Computed values

At the DFT-r2SCAN level, InNi₂Hf₂Sb (I4̄2d, tetragonal) shows a static dielectric constant ε_0 of 25.1.

According to r2SCAN+U and HSE06, KFeH₂P₂O₆ (P6₃mc, hexagonal) has a static dielectric constant ε_0 of 7.9.

According to r2SCAN and r2SCAN+rVV10, InScTe₃ (Cmc2₁, orthorhombic) has a static dielectric constant ε_0 of 15.0.

According to DFT-r2SCAN, columbite-type magnesium metavanadate has a static dielectric constant ε_0 of 22.3.

At the r2SCAN and HSE06 level, BaCu(CO3)F2 (Pbcm) shows a static dielectric constant ε_0 of 9.7.

At the DFT-r2SCAN level, Al₃LaCaO₇ (Cmm2, orthorhombic) shows a static dielectric constant ε_0 of 11.6.

According to DFT-r2SCAN, Mg6HfS8 (Fm-3m) has a static dielectric constant ε_0 of 15.1.

At the r2SCAN and r2SCAN+rVV10 level, Hg₂AsCl₂ (C2/m, monoclinic) shows a static dielectric constant ε_0 of 18.8.

According to DFT-r2SCAN, Ge₃N₄ (trigermanium tetranitride) (I4̄3d, cubic) has a static dielectric constant ε_0 of 11.1. Experimentally, Ge3N4 (amorphous) has a static permittivity of 8 (film, vapor deposited, average over growth temperatures).

According to r2SCAN and HSE06, MgAgF₆ (P1̄, triclinic) has a static dielectric constant ε_0 of 6.3.

According to r2SCAN and r2SCAN+rVV10, Ca(SCN)2·4H2O (P3221) has a static dielectric constant ε_0 of 6.0.

According to r2SCAN and r2SCAN+rVV10, In₂SiS₃ (P1̄, triclinic) has a static dielectric constant ε_0 of 26.8.

At the DFT-r2SCAN level, GaBa₃O₄F (I4/mcm, tetragonal) shows a static dielectric constant ε_0 of 23.0.

At the DFT-r2SCAN level, YScO2(O2) (Cm) shows a static dielectric constant ε_0 of 12.9.

At the DFT-r2SCAN level, BaCa(BO₃)F (barium calcium borate fluoride) (Cm, monoclinic) shows a static dielectric constant ε_0 of 13.0.

At the DFT-r2SCAN level, HfFeIrAl (F-43m) shows a static dielectric constant ε_0 of 41.3.